orthorhombic Rb2NaKH4 in #65
functional: BEEF-vdW
remark: doubtful
hole mass (harmonic mean over directions): 2.230 m_e

monoclinic Sn5SiN8 in #6
functional: DFT-r2SCAN
remark: doubtful
hole mass (harmonic mean over directions): 1.633 m_e

monoclinic NaLi5O6 in #8
functional: DFT (LDA)
hole mass (harmonic mean over directions): 2.877 m_e

Mg4ZnS5 in R-3m
functional: TASK
hole mass (harmonic mean over directions): 1.022 m_e

LiLaTe2 in R-3m
functional: DFT-r2SCAN
hole mass (harmonic mean over directions): 0.697 m_e

tetragonal sodium tetraiodoindate in #82
functional: DFT-PBEsol
hole mass (harmonic mean over directions): 1.185 m_e
elastic constant C11: 4.62 GPa
elastic constant C12: 3.24 GPa
elastic constant C13: 4.00 GPa
elastic constant C33: 4.29 GPa

BaSrMgB2O6 in Cm
functional: r2SCAN+D3(BJ)
hole mass (harmonic mean over directions): 1.381 m_e

Na2LaBiSe2S2 in P2/m
functional: DFT-r2SCAN
hole mass (harmonic mean over directions): 0.525 m_e
highest zone-centre vibration of the computed cell: 229.5 cm⁻¹
energy of mixing from Na2LaBiS4 and Na2LaBiSe4 in the P2/m structure: 20.94 meV/atom

triclinic RbGaBrCl2 in #1
functional: DFT-PBEsol
remark: doubtful
hole mass (harmonic mean over directions): 2.218 m_e

cubic Ca2AuP in #225
functional: DFT-r2SCAN
hole mass (harmonic mean over directions): 0.109 m_e
shear modulus (Hill average): 33.48 GPa
Young's modulus (Hill average): 84.52 GPa
elastic constant C11: 135.8 GPa
elastic constant C12: 20.89 GPa

tetragonal Pb2SSe in #115
functional: DFT-HSE06
remark: doubtful
hole mass (harmonic mean over directions): 0.557 m_e

LiBa2CuP2 in P-6m2
functional: DFT-PBEsol
remark: doubtful: the gap is so narrow that the bands may be inverted
hole mass (harmonic mean over directions): 0.198 m_e